diffusion of the Ru vacancy along the Σ3 (112)[1-10] symmetric tilt grain boundary in CsCl-type RuAl was studied in r2SCAN (remark: not checked against measurements), where its segregation energy from the same defect in bulk RuAl (negative if bound) equals -0.17 eV.